* NiLa2O4 (I4/mmm): r²SCAN bulk modulus 162 GPa
* CrB-type zirconium monosilicide(010) slab: r²SCAN surface energy 1.82 J/m²
* Cu6TaO8 (I422), (100) surface: RPBE adsorption energy of whole O2 in RPBE -0.43 eV
* Zn2CdZr(100) slab (P4/mmm): r²SCAN surface energy 1.41 J/m²